Simulation summary

We ran MACE-MPA-0 (machine-learned potential) on Sn2Hf4SiGeO16 (P-4m2, #115) (remark: doubtful: the cell and its end members may not have kept one structure) and found that its mixing energy relative to Hf2SnSiO8 and Hf2SnGeO8 in the I-4m2 structure is 1.197 meV/atom.